Calculated properties

At the mBEEF level, BaAl2H2 (P-3m1) (on the lattice of BaGa2H2) shows an average DOS within approximately ±0.2 eV of the Fermi level of 0.063 states/eV per atom.
According to r2SCAN+SOC, TaW2Ge6 (C222) has an average DOS within approximately ±0.2 eV of the Fermi level of 0.324 states/eV per atom.
According to HISS, MgCuZn (I4mm) (remark: doubtful: the k-mesh, or the interpolation on it, may be too coarse) has an average DOS within approximately ±0.2 eV of the Fermi level of 0.206 states/eV per atom and an average vF of 12.88 10⁵ m/s.
At the DFT (LDA) level, Ca2CdNi2 (Immm) shows an average DOS within approximately ±0.2 eV of the Fermi level of 0.527 states/eV per atom.
According to hybrid DFT (HSE06), Au3GaBi2 (I4/mmm) (on the lattice of Au3SnBi2) (remark: doubtful) has an average DOS within approximately ±0.2 eV of the Fermi level of 0.415 states/eV per atom.
At the r2SCAN+SOC level, Ba2N2F (C2/c) (+2% biaxial strain in the (001) plane, other dimensions held) shows an average DOS within approximately ±0.2 eV of the Fermi level of 0.388 states/eV per atom.
According to vdW-DF-cx, SrPdCu4 (P-6m2) has an average DOS within approximately ±0.2 eV of the Fermi level of 0.275 states/eV per atom.
At the LAK level, AuAg2In (P4/mmm) shows an average DOS within approximately ±0.2 eV of the Fermi level of 0.268 states/eV per atom and an average vF of 12.70 10⁵ m/s.
At the DFT (LDA) level, Co2Ni3Ag (P4/mmm) (+1.5% biaxial strain in the (001) plane) shows an average DOS within approximately ±0.2 eV of the Fermi level of 1.124 states/eV per atom, a spin polarisation near the Fermi level of -73.38 % and a maximum site-projected spin moment of 1.805 Bohr magnetons.
According to DFT (LDA), ordered AlSb0.5As0.5 (P4/mmm) has an average DOS within approximately ±0.2 eV of the Fermi level of 0.526 states/eV per atom and an average vF of 6.284 10⁵ m/s.
At the r2SCAN+SOC level, Ti2In (Cmcm) shows an average DOS within approximately ±0.2 eV of the Fermi level of 0.859 states/eV per atom.
According to HISS, ZrGaSi (P-6m2) has an average DOS within approximately ±0.2 eV of the Fermi level of 0.552 states/eV per atom and an average vF of 6.758 10⁵ m/s.
According to optB88-vdW, CaNbB4 (P6/mmm) has an average DOS within approximately ±0.2 eV of the Fermi level of 0.333 states/eV per atom.
At the DFT (r2SCAN) level, V2MoCr (Fm-3m) (+1.5% uniaxial strain along [110]) shows an average DOS within approximately ±0.2 eV of the Fermi level of 0.831 states/eV per atom and an average vF of 5.122 10⁵ m/s.
According to hybrid DFT (HSE06), TiZrCrMo3 (R3m) (remark: doubtful: the average over energy may be far from the value at the Fermi level itself, and can even change the other way) has an average DOS within approximately ±0.2 eV of the Fermi level of 0.398 states/eV per atom.
According to DFT (LDA), Cr2Ta2C3 (C2/m) has an average DOS within approximately ±0.2 eV of the Fermi level of 0.490 states/eV per atom.
At the rVV10 level, Nb2ZnCl6 (C2/m) shows an average DOS within approximately ±0.2 eV of the Fermi level of 0.294 states/eV per atom, a Voigt–Reuss–Hill shear modulus of 18.39 GPa, a polycrystalline Young's modulus (Hill) of 47.12 GPa and a Poisson's ratio (Voigt–Reuss–Hill average) of 0.281.
At the DFT (PBEsol) level, ZrMoNiSi3 (Amm2) shows an average DOS within approximately ±0.2 eV of the Fermi level of 0.450 states/eV per atom, a Voigt–Reuss–Hill shear modulus of 78.05 GPa, a polycrystalline Young's modulus (Hill) of 201.7 GPa, a Poisson's ratio (Voigt–Reuss–Hill average) of 0.292, a polycrystalline P-wave velocity of 6.531 km/s and a transverse sound velocity vt of the polycrystalline aggregate of 3.540 km/s.
According to DFT (r2SCAN), NiCu5Sn2 (Amm2) has an average DOS within approximately ±0.2 eV of the Fermi level of 0.356 states/eV per atom.
According to DFT (r2SCAN), TaW3 (Immm) has an average DOS within approximately ±0.2 eV of the Fermi level of 0.349 states/eV per atom and an average vF of 7.899 10⁵ m/s.
According to HISS, W3MoRu2 (Cmmm) has an average DOS within approximately ±0.2 eV of the Fermi level of 0.538 states/eV per atom.
At the hybrid DFT (HSE06) level, γ′-TaCo3 shows an average DOS within approximately ±0.2 eV of the Fermi level of 0.345 states/eV per atom and an average vF of 4.473 10⁵ m/s.
At the rVV10 level, NiNbTe (P3m1) shows an average DOS within approximately ±0.2 eV of the Fermi level of 0.934 states/eV per atom, an average vF of 2.518 10⁵ m/s, a Voigt–Reuss–Hill shear modulus of 24.61 GPa, a polycrystalline Young's modulus (Hill) of 67.95 GPa, an elastic stiffness coefficient c11 of 169.8 GPa and an elastic stiffness coefficient c12 of 92.59 GPa.
According to r2SCAN+SOC, V3Ru (Immm) has an average DOS within approximately ±0.2 eV of the Fermi level of 0.617 states/eV per atom and an average vF of 4.409 10⁵ m/s.